According to r2SCAN, NbTaNa2O6 in R3, #146 has a static dielectric constant of 56.8.
According to PBEsol, GaCuBe2S4 in I-42m, #121 has a static dielectric constant of 9.0.
According to PBEsol, Zn6Se4TeS in C222, #21 (remark: doubtful) has a static dielectric constant of 10.5.
According to PBEsol, ordered MgSe0.5S0.5 in P4/mmm, #123 has a static dielectric constant of 18.0.
According to PBEsol, thortveitite-type cadmium pyrovanadate has a static dielectric constant of 13.7.
At the PBEsol level, SnLi8GeO8 in Amm2, #38 shows a static dielectric constant of 7.4.
At the PBEsol level, Ga5P4As in I-4m2 shows a static dielectric constant of 13.2.
At the PBEsol level, Pb2SrSe3 in Immm, #71 shows a static dielectric constant of 52.7.
According to PBEsol, GaKPH in P3m1, #156 has a static dielectric constant of 10.0.
At the PBEsol level, RbKCaH4 in I4mm shows a static dielectric constant of 12.9.
At the PBEsol level, Mg6STe3Se2 in C2/m, #12 (remark: doubtful) shows a static dielectric constant of 31.8.
At the PBEsol level, Sn2SrBaO4 in Pmm2, #25 (remark: doubtful) shows a static dielectric constant of 9.5.
At the PBEsol level, VLiSe2 in R3m, #160 (remark: doubtful) shows a static dielectric constant of 20.6.
According to PBEsol, AuKCl2 in P63/mmc, #194 has a static dielectric constant of 3.8.
At the PBEsol level, BaSrCl4 in R-3m shows a static dielectric constant of 7.9.
At the PBEsol level, ordered Rb0.5K0.5N3 in I422, #97 shows a static dielectric constant of 6.1.
According to PBEsol, InAlP2 in Cm has a static dielectric constant of 12.1.
At the r2SCAN level, TiZrThO6 in Cm, #8 shows a static dielectric constant of 42.5.
At the PBEsol level, Zn2HgS3 in Pmm2, #25 (remark: doubtful) shows a static dielectric constant of 12.5.
According to PBEsol, Y3Ca3P3TeS2 in Cm, #8 (remark: doubtful) has a static dielectric constant of 20.9.
According to PBEsol, SrCaS2 in I41/amd has a static dielectric constant of 12.5.
At the PBEsol level, Al4GaP2As3 in Imm2, #44 shows a static dielectric constant of 11.7.
At the PBEsol level, In2ZnSe2S2 in Cmm2, #35 (remark: doubtful) shows a static dielectric constant of 11.0.
At the PBEsol level, CsSrBi in P4/nmm (remark: doubtful) shows a static dielectric constant of 12.6.